First-principles data

According to HISS, Sc₂HfN₃ (space group P3̄m1) has a near-Fermi-level density of states (DOS, window half-width ≈ 0.2 eV) of 0.140 states/eV per atom.
According to DFT-PBEsol, MgAg2Al2 (space group C2/m) (+1.2% biaxial strain in the (001) plane) has a cell volume per atom of 17 Å³ per atom.
According to DFT (r2SCAN), Pd₃Se₂ (space group R32) has a lattice constant a of 6.459 Å, a lattice parameter c of 7.846 Å, a ρ of 8.386 g cm⁻³, a mean nearest-neighbour (NN) spacing of 2.544 Å and an average distance from Se to its 6 nearest neighbors of 2.553 Å.
At the PET-OMAD-S (machine-learned potential) level, InGa₂Sb₃ (space group P6₃mc) shows a ΔEf of -0.1 eV per atom.
In experiments on ZnO (P63mc), the thermal conductivity is 54 W/(m K) (hexagonal, 300 K, mean over crystal axes), the thermal conductivity is 60 W/(m K) (wurtzite, in the basal plane) and the thermal conductivity is 54 W/(m K) (single crystal, along c, 300 K). At the DFT-PBEsol level, wurtzite ZnO (space group P63mc) shows a lowest optical phonon frequency at Γ (imaginary shown as negative) of 88.53 cm^-1, a direction-averaged lattice contribution to the thermal conductivity at room temperature of 45.75 W/(m K), a κph(300 K) perpendicular to the c axis of 43.37 W/(m K), a lattice thermal conductivity in the c direction at room temperature of 50.50 W/(m K) and a directionally averaged lattice thermal conductivity at room temperature without isotope scattering of 50.60 W/(m K).
According to r2SCAN+D3(BJ), Te₂Se (space group P6₃mc) (at a pressure of 3 GPa) has a cell volume per atom of 28 Å³ per atom.
According to DFT (r2SCAN), Mg₄Cd₂Te₅Se (space group P1) has a cell volume per atom of 33 Å³ per atom.
According to r2SCAN+D3(BJ), TeAt (space group P1̄) has a calculated VBM–CBM gap of 0.0 eV.
At the PET-OMat-S (machine-learned potential) level, TiIrHgAl (space group F4̄3m) shows a ΔEf of -0.3 eV per atom.
According to DFT-PBEsol, TiWRu₆ (space group P4/mmm) has a C33 of 430.3 GPa, a C44 of 183.5 GPa, a ν_VRH of 0.293, a longitudinal wave speed cL in a polycrystal of 6.299 km/s, an aggregate shear-wave velocity VS of 3.411 km/s and a Debye temperature from elastic constants of 471.7 K.
According to DFT-PBEsol, Ni (space group Pm-3n) has a lowest optical phonon frequency at Γ (imaginary shown as negative) of 81.50 cm^-1.
At the r2SCAN+D3(BJ) level, SrCdAsI (space group R-3m) (on the lattice of SrZnAsI) shows a calculated VBM–CBM gap of 1.6 eV.